First-principles data

Calculations on a free-standing (100) film of 6 cation layers cut from antipolar orthorhombic (Pbca) HfO2 (indexed on a 10.0 × 5.2 × 5.0 Å cell, at +1.5% biaxial strain, bare) with LDA on r²SCAN+rVV10 geometries (remark: not checked against measurements) yield a bulk energy difference ΔE (equally strained parent crystal minus unstrained monoclinic P21/c) of 68.6 meV per cation.